Computed values

* Hf1 S1 Se1 (space group P-3m1), (0001) plane strained biaxially by +3%: r²SCAN+rVV10 atomic volume 24.8 Å³/atom
* ordered NiSi0.75Ge0.25 (space group Pm), +2% uniaxial deformation along [100]: PET-MAD-S 1.6 (machine-learned potential) atomic volume 12.3 Å³/atom
* ordered Mg0.25Zn0.75S (space group Pm-3m), at 2.5 GPa: LDA atomic volume 15.6 Å³/atom
* Li3FeN2 (lithium nitridoferrate(III)) (space group Ibam), at 8 GPa: MACE-MPA-0 (machine-learned potential) atomic volume 8.6 Å³/atom